First-principles data

We ran DFT-HSE06 on defect complex of N_O and H near the interface of amorphous Al2O3 on amorphous In3GaZn2O8 (within non-crystalline In3GaZn2O8, 0.1 Å from interface no. 1) (remark: one site in one model; shallow levels aren't counted; the passivant doesn't stay bonded at the defect; includes a wider rearrangement of the stack; a more oxidized form may be more stable; its depth differs with its charge) and found that its most stable defect charge state with the Fermi energy at the amorphous In3GaZn2O8 valence-band edge is 6 e and its q at E_F = E_CBM of amorphous In3GaZn2O8 is 0.00 e. We ran DFT-HSE06 on oxygen interstitial near the heterointerface of an amorphous HfO2 film on amorphous In3GaZn2O8 (layer: amorphous HfO2, distance from interface 1: 5.1 Å, bonded atoms: 2 Hf + 1 O (charge 0), 3 Hf (charge -2)) (remark: one site in one model; shallow levels aren't counted) and found that its most stable defect charge state with the Fermi energy at the amorphous In3GaZn2O8 valence-band edge is 0.00 e and its q at E_F = E_CBM of amorphous In3GaZn2O8 is -2 e.